DFT results

| compound | system | method | remark | NQCC C_Q for ¹⁷O [MHz] |
|---|---|---|---|---|
| amorphous phase of InGaZnO4 (270 K/ps quench) | O atom (bonded to 1 In, 1 Ga and 1 Zn; 4.00 Å from the defect) at interstitial H (charge +1; as a hydroxyl; nearest metals Ga at 2.3 Å, Zn at 2.5 Å, Zn at 2.7 Å, In at 2.8 Å and In at 3.5 Å) | LAK on r2SCAN geometries | such values missed their lab check; a learned potential made the glass; includes a lasting rearrangement of the glass | 5.48 |